Calculated properties

When orthorhombic Nb3Ti2B6 in Amm2, orthorhombic is calculated with DFT-r2SCAN, the volume is 10.5 Å³ per atom.
We ran DFT-r2SCAN on Rh5Ga6 in Immm and found that its mean energy of a set of vacancies is 0.70 eV.